Calculated properties

compound & space group & theory & result \\
\hline
Ta2Eu4Na2K2O13 & C2/c & DFT (r2SCAN) & effective density of valence states at 300 K 7.9e+20 per cm³; distance to the next valence band of its spin 0.00 eV; distance to the valence top of the other spin 0.86 eV \\
In4Pd3Rh & P4/mmm & DFT (r2SCAN) & formation energy -0.55 eV/atom \\
La2CaSrS4 & P2/m & r²SCAN+rVV10 & reflectance (450 nm) 9 %; reflectance (550 nm) 14 %; reflectance (633 nm) 8 %; reflectance (650 nm) 8 % \\
Zn2RhLa2 & C2/m & DFT (r2SCAN) & elastic constant (C44) 25.4 GPa; elastic constant (C55) 20.3 GPa; elastic constant (C66) 11.1 GPa; elastic constant (C15) 4.5 GPa; elastic constant (C25) 2.1 GPa; elastic constant (C35) 9.1 GPa \\
InSr2LiGe2 & Pnma & DFT (r2SCAN) & elastic constant (C44) 41.0 GPa; elastic constant (C55) 32.9 GPa; elastic constant (C66) 40.4 GPa \\
CsNaHgSe2 & Cmme & hybrid DFT (HSE06) & computed least direct gap 2.98 eV; computed band gap with spin-orbit coupling 2.82 eV; computed least direct gap with spin-orbit coupling 2.93 eV \\
RhEuRa2O6 & Fm-3m & hybrid DFT (HSE06) & computed band gap 0.37 eV \\
In4AuLa & Cmcm & DFT (r2SCAN) & colour CIELAB (L*) 83; colour CIELAB (a*) 1; colour CIELAB (b*) 0.00; colour CIELAB (C*) 1 \\
C9H14O4S & P-1 & r²SCAN+rVV10 shifted to the HSE06 gap & onset of direct absorption at 1 per μm 7.08 eV; computed onset above band gap 1.50 eV; onset of direct absorption at 10 per μm 7.12 eV; direct absorption at 589 nm 0.00 per μm; efficiency of an ideal solar cell 0.5 μm thick by direct absorption 0.0 % \\
K2CeYSe4 & P2/m & r²SCAN+rVV10 & net magnetic moment 0.12 μB/atom \\
Zn5PtHf6 & Immm & DFT (r2SCAN) & mean Bader charge (Hf) 1.21 e; mean Bader charge (Pt) -2.27 e; mean Bader charge (Zn) -1.00 e \\
La5Sr3Li3O12 & Pm & r²SCAN shifted to the HSE06 gap & onset of direct absorption at 1 per μm 5.00 eV; computed onset above band gap 0.71 eV; onset of direct absorption at 10 per μm 5.59 eV; direct absorption at 589 nm 0.00 per μm; efficiency of an ideal solar cell 0.5 μm thick by direct absorption 0.0 % \\